Calculated properties

orthorhombic Ba$_3$Sb$_2$O [Pbam], N substitutional on O, growth conditions most conducive to defect formation
functional: r²SCAN+rVV10 with HSE06 band edges
defect formation energy E^f for a mid-gap Fermi level: 2.18 eV

GaAl4Sb5 [Imm2], Al on Ga's site, in the growth that favours it most
functional: r²SCAN+rVV10 with HSE06 band edges
defect formation energy E^f for a mid-gap Fermi level: -0.01 eV

double perovskite Ba$_2$ScTaO$_6$ [Fm$\bar{3}$m], vacant Ba site, growth conditions most conducive to defect formation
functional: r²SCAN with HSE06 band edges
remark: further charges may be stable
defect formation energy E^f for a mid-gap Fermi level: 0.43 eV

Tb3CuSnS7 [P63], Cu on Tb's site, in the growth that favours it most
functional: r²SCAN with HSE06 band edges
remark: further charges may be stable
defect formation energy E^f for a mid-gap Fermi level: 1.62 eV

monoclinic YCuSe$_2$ [P2/m], As substitutional on Se, Wyckoff position 2n (0.26, 0.5, 0.17), chemical-potential limit that minimizes the defect formation energy
functional: r²SCAN with HSE06 band edges
remark: further charges may be stable
defect formation energy E^f for a mid-gap Fermi level: 1.20 eV

orthorhombic Sr$_3$AlSb$_3$ [Cmce], Al-on-Sb antisite defect, Wyckoff position 8f (0, 0.21, 0.39), at the chemical potential limit most favorable to the defect
functional: r²SCAN+rVV10 with HSE06 band edges
defect formation energy E^f for a mid-gap Fermi level: 1.92 eV

monoclinic barium diselenide [C2/c], P substitutional on Se, growth conditions most conducive to defect formation
functional: r²SCAN+rVV10 with HSE06 band edges
defect formation energy E^f for a mid-gap Fermi level: 2.21 eV

Cu2HgSnSeS3 [Cm], H_i defect, growth conditions giving the lowest defect formation energy
functional: r²SCAN with HSE06 band edges
defect formation energy E^f for a mid-gap Fermi level: 1.11 eV

rhombohedral Ag$_3$VSe$_3$S [R3m], H interstitial, growth conditions most conducive to defect formation
functional: r²SCAN+rVV10 with HSE06 band edges
remark: further charges may be stable
defect formation energy E^f for a mid-gap Fermi level: 1.23 eV

monoclinic Cu$_2$HfTe$_2$Se [C2/m], vacant Te site, most favourable growth environment for this defect, position 4i, (x, y, z) = (0.42, 0, 0.63)
functional: r²SCAN with HSE06 band edges
defect formation energy E^f for a mid-gap Fermi level: 2.75 eV

orthorhombic BiCuPtS$_3$ [P2$_1$2$_1$2$_1$], N substitutional on S, Wyckoff 4a (0.24, 0.13, 0.91), at the chemical potential limit that most favors the defect
functional: r²SCAN with HSE06 band edges
defect formation energy E^f for a mid-gap Fermi level: 2.98 eV

tetragonal ordered Sn$_{0.5}$Ge$_{0.5}$O$_2$ [I4$_1$md], Al substitutional on Ge, growth conditions most conducive to defect formation
functional: r²SCAN with HSE06 band edges
remark: further charges may be stable
defect formation energy E^f for a mid-gap Fermi level: 0.86 eV

c-boron phosphide, vacant B site, growth conditions most conducive to defect formation
functional: r²SCAN with HSE06 band edges
remark: further charges may be stable
defect formation energy E^f for a mid-gap Fermi level: 3.44 eV

tetragonal silver mercury iodide [P$\bar{4}$2m], vacant Ag site, at the chemical potentials of the host's decomposition phases
functional: r²SCAN+rVV10 with HSE06 band edges
defect formation energy E^f for a mid-gap Fermi level: 0.26 eV

monoclinic IrSbP [P2$_1$/c], C substitutional on P, growth conditions most conducive to defect formation
functional: r²SCAN with HSE06 band edges
remark: further charges may be stable
defect formation energy E^f for a mid-gap Fermi level: 2.66 eV

trigonal BaCu$_2$GeSe$_4$ [P3$_1$21], K substitutional on Ba, growth conditions most conducive to defect formation
functional: r²SCAN+rVV10 with HSE06 band edges
defect formation energy E^f for a mid-gap Fermi level: -0.09 eV